Calculated properties

4H-carborundum, substitutional As on the Si site paired with substitutional O on the C site, 4H polytype, charge +2, spin 1/2, on the hexagonal site of C and the quasi-cubic site of Si, about Cs symmetry, nucleus: Si with 4 C at 1.86 to 1.89 Å, 2.97 Å from the atom with the most spin, mean of 2 alike by r²SCAN on HSE06 geometries (remark: the isotropic part lacks core polarization) -> isotropic hyperfine interaction with the ²⁹Si nucleus -31.2 MHz, ²⁹Si anisotropic HFCC A_aniso (A∥ = A_iso + 2A_aniso) -3.37 MHz
elemental silicon (Si), substitutional Au paired with F in an interstitial position, charge 0, spin 1, about Cs symmetry, nucleus: Si with 4 Si at 2.35 to 2.37 Å, 3.83 Å from the atom with the most spin, mean of 2 alike by PBEsol on HSE06 geometries (remark: the ground state is unsure; the isotropic part lacks core polarization) -> isotropic hyperfine interaction with the ²⁹Si nucleus -12.3 MHz, ²⁹Si anisotropic HFCC A_aniso (A∥ = A_iso + 2A_aniso) -0.18 MHz
beta-Si3N4 [P63/m], Ta on Si's site, charge 0, spin 1/2, about Cs symmetry, nucleus: Si with 4 N at 1.69 to 1.77 Å, 2.97 Å from the atom with the most spin by r²SCAN on HSE06 geometries (remark: the isotropic part lacks core polarization) -> isotropic hyperfine interaction with the ²⁹Si nucleus -45.1 MHz, ²⁹Si anisotropic HFCC A_aniso (A∥ = A_iso + 2A_aniso) -1.38 MHz